First-principles data

compound, symmetry, system, theory, remark, formation energy [eV]
AuCoS2, P2/c, "neutral antisite Au on the S sublattice, 32-atom supercell, elemental reference states", SevenNet-0 (machine-learned potential), -, 1.43
MnIrPt2, P4/mmm, "neutral Mn-on-Ir antisite, 32-atom cell, from the pure elements", SevenNet-0 (machine-learned potential), -, -0.18
AlGa5N2P4, Cm, "neutral antisite P on the Ga sublattice (site 5 of 5), 36-atom supercell, elemental reference states", LDA, doubtful: it includes the strain energy of another functional's geometry, 2.01
AsLa2Te, P4/mmm, "neutral native Te interstitial, 32-atom supercell, elemental reference states", LDA, doubtful: it includes the strain energy of another functional's geometry, 0.19
Cu2PtRh, P4/mmm, "neutral Cu vacancy defect, 32-atom supercell, elemental reference states", PET-OMat-S (machine-learned potential), -, 1.41
Sr2Rh3CuGa4, P-4m2, "neutral Rh-on-Ga antisite (site 3 of 3), 30-atom cell, from the pure elements", vdW-DF3-opt1, doubtful: it includes the strain energy of another functional's geometry, 1.39
InIr2SiSr2, P4mm, "neutral Sr vacancy defect (9-fold site), 24-atom supercell, elemental reference states", r²SCAN+SOC, -, 1.56
C4Hf2NbTi, R3m, "neutral antisite Ti on the Nb sublattice, 32-atom supercell, elemental reference states", PET-OMat-S (machine-learned potential), -, -0.46
Co3Ga3Ge, R-3m, "neutral antisite Co on the Ge sublattice, 28-atom supercell, elemental reference states", SevenNet-0 (machine-learned potential), -, 0.39
CrCuGeS4, C2/m, "neutral antisite Ge on the S sublattice (next to 1 Cr, 1 Cu and 2 Ge), 28-atom supercell, elemental reference states", PET-OMat-S (machine-learned potential), -, 2.06
Cu2PdTi2, P4/nmm, "neutral Ti vacancy defect (10-fold site), 40-atom supercell, elemental reference states", r²SCAN+D3(BJ), doubtful, 2.81
As2BeGeNa2, P3m1, "neutral native Ge interstitial, 54-atom supercell, elemental reference states", PET-OMat-S (machine-learned potential), -, 1.63
Mn3Co4Al, I4/mmm, "neutral Mn-on-Co antisite, 32-atom cell, from the pure elements", SevenNet-0 (machine-learned potential), doubtful: it relaxed to a cell whose proportions differ from the given one's by over 8%, 0.22
AuPd9Sn2, P4/mmm, "neutral antisite Au on the Sn sublattice, 24-atom supercell, elemental reference states", PET-MAD-S 1.6 (machine-learned potential), -, 1.80
RhSn4, C2/m, "neutral antisite Rh on the Sn sublattice, 30-atom cell, Rh-rich growth conditions", BEEF-vdW, doubtful: it includes the strain energy of another functional's geometry, 0.44
CdO2Zn, P-4m2, "neutral antisite Cd on the Zn sublattice, 32-atom supercell, elemental reference states", vdW-DF-C09, -, 1.05
RhRu15, Amm2, "neutral Ru vacancy defect (site 1 of 11), 48-atom cell, Ru-rich growth conditions", PET-OMAD-S (machine-learned potential), -, 2.64
Hf3N6TaZr2, P3m1, "neutral antisite Hf on the Zr sublattice (site 2 of 2), 48-atom supercell, elemental reference states", PBEsol, -, 0.06
NiYZn11, P-1, "neutral antisite Ni on the Zn sublattice (next to 1 Ni, 2 Y and 9 Zn), 26-atom supercell, elemental reference states", HSE06, doubtful: it includes the strain energy of another functional's geometry, -0.14
CuIrMg3Y3Zn, P3, "neutral Mg vacancy defect, 27-atom supercell, elemental reference states", r²SCAN+SOC, doubtful: it includes the strain energy of another functional's geometry, 1.58
O8ScSi2Ta, I-4, "neutral O vacancy defect (site 2 of 2), 24-atom supercell, elemental reference states", SCAN+rVV10, doubtful: it includes the strain energy of another functional's geometry, 6.05
CdHgSTe, R3m, "neutral antisite Cd on the Hg sublattice, 28-atom supercell, elemental reference states", HSE06, doubtful: it includes the strain energy of another functional's geometry, -0.95
Al6Cu2RuW, Amm2, "neutral antisite W on the Cu sublattice (14-fold site), 30-atom supercell, elemental reference states", r²SCAN, -, 0.33
CdFRaSb, P4/nmm, "neutral F vacancy defect, 32-atom supercell, elemental reference states", r²SCAN+D3(BJ)-ATM, -, 6.22